Computed values

TiMnIrSn (110) surface (space group F-43m), thickness t = 8.7 Å by r²SCAN (remark: doubtful) => net magnetization 1.00 Bohr magnetons per atom